Within HSE06 on r2SCAN geometries, an O atom (bonded to 1 Ga and 3 Zn at 1.92 to 2.06 Å) in a-InGaZnO4 (cooling rate 270 K/ps) (pristine, quenched model 1) (remark: such values missed their lab check; a learned potential made the glass) is found to have an oxygen-17 quadrupolar coupling C_Q of -3.31 MHz.

An O atom (bonded to 4 Zn at 1.90 to 2.12 Å) in amorphous In-Zn-O with In:Zn = 1:3 (pristine, quenched model 3) was studied in DFT (r2SCAN) (remark: such values missed their lab check; a learned potential made the glass), where its oxygen-17 quadrupolar coupling C_Q equals -2.16 MHz and its ηQ equals 0.83.

Within DFT (r2SCAN), an O atom (bonded to 1 In and 2 Ga; 3.00 Å from the defect) at interstitial H (charge -1; as a hydroxyl; nearest metals Ga at 2.5 Å, Ga at 2.6 Å, In at 2.8 Å, Ga at 3.1 Å and Ga at 3.1 Å) in amorphous phase of In-Ga-Zn-O with 2:1:1 cation stoichiometry (remark: such values missed their lab check; a learned potential made the glass; it may ionize in a larger cell; metals trap two of the electrons, and in HSE06 such forms are almost never as stable as charge +1; includes a lasting rearrangement of the glass) is found to have an oxygen-17 quadrupolar coupling C_Q of 4.40 MHz and a ηQ of 0.43.

An O atom (bonded to 3 Ga and 1 Zn; 3.44 Å from the defect) at an O vacancy holding two H (charge +2; as one H on metal and a hydroxyl; the missing O was bonded to 2 Ga and 1 Zn; nearest metals Ga at 1.7 Å, Zn at 1.9 Å, Ga at 2.5 Å, Ga at 3.1 Å and In at 3.5 Å) in amorphous In-Ga-Zn oxide (In:Ga:Zn = 1:3:2) was studied in HSE06 on r2SCAN geometries (remark: such values missed their lab check; a learned potential made the glass), where its oxygen-17 quadrupolar coupling C_Q equals -1.43 MHz.

An O atom (bonded to 2 In and 1 Zn; 3.46 Å from the defect) at interstitial H (charge -1; as a hydroxyl; nearest metals Zn at 2.2 Å, In at 2.4 Å, In at 2.6 Å, In at 2.7 Å and Ga at 3.0 Å) in amorphous In-Ga-Zn oxide (In:Ga:Zn = 3:1:2) was studied in DFT (r2SCAN) (remark: such values missed their lab check; a learned potential made the glass; metals trap two of the electrons, and in HSE06 such forms are almost never as stable as charge +1), where its oxygen-17 quadrupolar coupling C_Q equals 4.72 MHz and its ηQ equals 0.50.

Within DFT (r2SCAN), an O atom (bonded to 2 In and 1 Ga; 3.04 Å from the defect) at interstitial H (charge -1; as H on metal; nearest metals In at 1.9 Å, In at 2.1 Å, In at 3.0 Å, Zn at 3.3 Å and Ga at 3.6 Å) in amorphous phase of In-Ga-Zn-O with 4:2:3 cation stoichiometry (remark: such values missed their lab check; a learned potential made the glass; usually not the lowest form at this charge; the sign means little, as η is near 1) is found to have an oxygen-17 quadrupolar coupling C_Q of 5.44 MHz and a ηQ of 0.94.

Within r2SCAN with semicore states, an O atom (bonded to 3 In and 1 Ga at 1.87 to 2.28 Å) in amorphous phase of In-Ga-Zn-O with 4:1:1 cation stoichiometry (pristine, quenched model 2) (remark: such values missed their lab check; a learned potential made the glass) is found to have an oxygen-17 quadrupolar coupling C_Q of 3.45 MHz.

Within HSE06 on r2SCAN geometries, an O atom (bonded to 2 In and 1 Zn; 2.49 Å from the defect) at an O vacancy holding one H (charge +1; as H on metal; the missing O was bonded to 2 In and 2 Zn; nearest metals Zn at 2.0 Å, In at 2.3 Å, Zn at 2.4 Å, In at 2.5 Å and Zn at 2.9 Å) in amorphous phase of In-Ga-Zn-O with 5:1:6 cation stoichiometry (remark: such values missed their lab check; a learned potential made the glass) is found to have an oxygen-17 quadrupolar coupling C_Q of 4.65 MHz.

An O atom (bonded to 1 Ga and 3 Zn; 2.64 Å from the defect) at an O vacancy holding one H (charge +1; as H on metal; the missing O was bonded to 2 In and 2 Zn; nearest metals Zn at 1.8 Å, Zn at 1.9 Å, In at 2.2 Å, In at 2.6 Å and Ga at 3.4 Å) in amorphous phase of In-Ga-Zn-O with 2:1:2 cation stoichiometry was studied in HSE06 on r2SCAN geometries (remark: such values missed their lab check; a learned potential made the glass; the sign means little, as η is near 1), where its oxygen-17 quadrupolar coupling C_Q equals -2.14 MHz.

Within r2SCAN with semicore states, an O atom (bonded to 1 In and 3 Zn at 1.96 to 2.24 Å) in amorphous In-Ga-Zn oxide (In:Ga:Zn = 5:1:3) (defect-free, quenched sample 3) (remark: such values missed their lab check; a learned potential made the glass) is found to have an oxygen-17 quadrupolar coupling C_Q of 3.27 MHz.

Within HSE06 on r2SCAN geometries, an O atom (bonded to 1 In, 1 Ga and 1 Zn; 2.32 Å from the defect) at an O vacancy (charge +2; the missing O was bonded to 2 Ga and 1 Zn; nearest metals Ga at 1.8 Å, Zn at 2.0 Å, Ga at 2.7 Å, Zn at 3.0 Å and Zn at 3.5 Å) in amorphous phase of In-Ga-Zn-O with 1:3:6 cation stoichiometry (remark: such values missed their lab check; a learned potential made the glass; includes a lasting rearrangement of the glass) is found to have an oxygen-17 quadrupolar coupling C_Q of 5.11 MHz.

Within LAK on r2SCAN geometries, an O atom (bonded to 1 In and 3 Zn; 3.41 Å from the defect) at an O vacancy (charge +2; the missing O was bonded to 2 In and 2 Zn; nearest metals Zn at 2.3 Å, In at 2.5 Å, In at 2.7 Å, Zn at 3.1 Å and Zn at 3.2 Å) in amorphous In-Zn oxide (In:Zn = 1:1) (remark: such values missed their lab check; a learned potential made the glass) is found to have an oxygen-17 quadrupolar coupling C_Q of -2.61 MHz.

An O atom (bonded to 3 In and 1 Ga; 3.32 Å from the defect) at an O vacancy (charge 0; the missing O was bonded to 2 In and 1 Ga; nearest metals In at 1.8 Å, In at 2.3 Å, Ga at 2.6 Å, Ga at 3.0 Å and Ga at 3.3 Å) in amorphous phase of In-Ga-Zn-O with 3:2:1 cation stoichiometry was studied in LAK on r2SCAN geometries (remark: such values missed their lab check; a learned potential made the glass; it may ionize in a larger cell), where its oxygen-17 quadrupolar coupling C_Q equals -3.26 MHz.

An O atom (bonded to 2 In and 2 Zn at 1.99 to 2.23 Å) (the higher in coupling of 2 such) in amorphous In-Zn-O with In:Zn = 1:2 (pristine, quenched model 1) was studied in HSE06 on r2SCAN geometries (remark: such values missed their lab check; a learned potential made the glass), where its oxygen-17 quadrupolar coupling C_Q equals 2.70 MHz.

An O atom (bonded to 1 In and 2 Ga; 1.71 Å from the defect) at interstitial H (charge +1; as a hydroxyl; nearest metals Ga at 2.4 Å, Ga at 2.5 Å, Ga at 2.6 Å, Ga at 2.6 Å and In at 2.7 Å) in amorphous phase of In-Ga-Zn-O with 1:4:1 cation stoichiometry was studied in DFT (r2SCAN) (remark: such values missed their lab check; a learned potential made the glass), where its oxygen-17 quadrupolar coupling C_Q equals 4.61 MHz and its ηQ equals 0.67.

Within HSE06 on r2SCAN geometries, an O atom (bonded to 2 In and 1 Ga; 3.35 Å from the defect) at an O vacancy (charge +2; the missing O was bonded to 3 In; nearest metals In at 2.1 Å, In at 2.2 Å, In at 2.3 Å, In at 3.2 Å and In at 3.3 Å) in amorphous In-Ga-Zn oxide (In:Ga:Zn = 3:1:1) (remark: such values missed their lab check; a learned potential made the glass; the sign means little, as η is near 1) is found to have an oxygen-17 quadrupolar coupling C_Q of 2.69 MHz.

Within HSE06 on r2SCAN geometries, an O atom (bonded to 3 In and 1 Zn; 3.06 Å from the defect) at interstitial H (charge +1; as a hydroxyl; nearest metals Ga at 2.4 Å, In at 2.6 Å, In at 2.7 Å, In at 2.9 Å and In at 3.0 Å) in amorphous In-Ga-Zn oxide (In:Ga:Zn = 1:2:1) (remark: such values missed their lab check; a learned potential made the glass) is found to have an oxygen-17 quadrupolar coupling C_Q of -3.36 MHz.

An O atom (bonded to 1 In and 2 Ga at 1.85 to 2.09 Å) in amorphous In-Ga-O with In:Ga = 1:2 (pristine, quenched model 2) was studied in r2SCAN with semicore states (remark: such values missed their lab check; a learned potential made the glass), where its oxygen-17 quadrupolar coupling C_Q equals 5.90 MHz.

An O atom (bonded to 4 In; 2.91 Å from the defect) at interstitial H (charge +1; as a hydroxyl; nearest metals In at 2.5 Å, In at 2.7 Å, Ga at 2.7 Å, In at 2.8 Å and In at 2.9 Å) in amorphous In-Ga-Zn oxide (In:Ga:Zn = 10:1:1) was studied in LAK on r2SCAN geometries (remark: such values missed their lab check; a learned potential made the glass; includes a lasting rearrangement of the glass), where its oxygen-17 quadrupolar coupling C_Q equals 1.45 MHz.

Within HSE06 on r2SCAN geometries, an O atom (bonded to 1 In and 3 Ga at 1.88 to 2.34 Å) in amorphous In-Ga-O with In:Ga = 1:1 (pristine, quenched model 3) (remark: such values missed their lab check; a learned potential made the glass; the sign means little, as η is near 1) is found to have an oxygen-17 quadrupolar coupling C_Q of -3.30 MHz.

An O atom (bonded to 1 In, 1 Ga and 1 Zn at 1.82 to 2.16 Å) in amorphous phase of In-Ga-Zn-O with 1:1:4 cation stoichiometry (pristine, quenched model 3) was studied in r2SCAN with semicore states (remark: such values missed their lab check; a learned potential made the glass; the sign means little, as η is near 1), where its oxygen-17 quadrupolar coupling C_Q equals 4.85 MHz.

Within LAK on r2SCAN geometries, an O atom (bonded to 2 In and 1 Ga; 3.68 Å from the defect) at interstitial H (charge -1; as a hydroxyl; nearest metals In at 2.5 Å, In at 2.7 Å, Ga at 2.8 Å, In at 2.8 Å and In at 2.9 Å) in amorphous phase of In-Ga-Zn-O with 2:2:1 cation stoichiometry (remark: such values missed their lab check; a learned potential made the glass; metals trap two of the electrons, and in HSE06 such forms are almost never as stable as charge +1) is found to have an oxygen-17 quadrupolar coupling C_Q of 4.75 MHz.